Computed values

MgSi2B12 (Pbam); HSEsol; formation energy: -0.1 eV/atom
InMo3O6 (P-1); DFT (r2SCAN); density: 5.76 g/cm³; energy above competing phases: 110 meV/atom; cohesive energy: 5.42 eV/atom; states at Fermi level: 0.18 per eV per atom
C4UZr3 (P2/c, no. 13); DFT (r2SCAN); shear modulus: 144 GPa; Young's modulus: 356 GPa
CuHg2Pt2 (Cmmm, no. 65); DFT (LDA); volume: 16 Å³/atom
GeTi (Fm-3m, no. 225), Ga as a dilute alloying solute; DFT (r2SCAN); heat of solution of Ga: 0.62 eV; heat of solution of Ga at saturation: 0.71 eV; change of volume by one atom of Ga: 0.1 Å³; excess of the heat at saturation over that from the element: 0.09 eV
Cl3FTi (I4_1/a, no. 88); DFT (r2SCAN); shear modulus: 6 GPa; Young's modulus: 14 GPa
Ca2MgPd13Si2 (R3m); DFT (r2SCAN); density: 8.56 g/cm³; energy above competing phases: 69 meV/atom; cohesive energy: 4.37 eV/atom; states at Fermi level: 0.36 per eV per atom
Gd2MgO6Zr (P2_1/c, no. 14); r²SCANh; formation energy: -3.6 eV/atom
In2PtY (Cmcm, no. 63); DFT (r2SCAN); shear modulus: 44 GPa; Young's modulus: 114 GPa
CsCuHfSe3 (P2_1/m, no. 11), (100) surface, slab: large; the study of adsorption in HSE06 (starting from r²SCAN+rVV10's structures); adsorption energy of CO by HSE06: -0.12 eV
AuCsHg2Si2Te6 (P-1, no. 2); r²SCAN+rVV10; formation energy: -0.2 eV/atom
La2MnN3 (Immm); r²SCAN+rVV10; largest atomic moment: 2.91 μB; magnetisation: 0.00 T; lead of parallel spins over the best other order: -150.5 meV per magnetic atom
Ga2S3 (gallium(III) sulfide) (Imm2, no. 44); hybrid DFT (HSE06); formation energy: -0.8 eV/atom [experiment: Ga2S3 (Cc): formation enthalpy -122.8 kcal/mol (298 K)]
Pd33Se4 (Cmmm, no. 65); r²SCAN+rVV10; elongation of the equilibrium shape: 1.01; flatness of the equilibrium shape: 3.92; share of the equilibrium shape on its main form of face: 67 %; mean surface energy of the equilibrium shape: 0.81 J/m²; formation energy of a 5 nm particle: 0.107 eV per atom
MoSeTe (P-3m1, no. 164); r²SCAN+D4; formation energy: -0.5 eV/atom
MoN3TiV (R3, no. 146), (10-10) surface; DFT-PBEsol; surface energy: 3.4 J/m2